First-principles data

According to r2SCAN+rVV10, BCl3 adsorbed on H-terminated Si₀.₅Ge₀.₅(100)-(2×1) (one H per dimer atom) (1.22 nm² supercell) (remark: one random arrangement of the alloy) has a shortest distance from the molecule's B to the surface's H of 2.58 Å.
At the r2SCAN+rVV10 level, BCl3 adsorbed on Si(110) surface with each topmost Si atom capped by one hydrogen atom (1.25 nm² supercell) shows a shortest distance from the molecule's B to the surface's H of 2.61 Å.